Computed values

r2SCAN-D4//ωB97X-D3(BJ) run on gas-phase dissociation GaEt2Cl → GaEtCl + C2H5 (remark: not checked against measurements) finished: bond dissociation energy at 0 K = 2.66 eV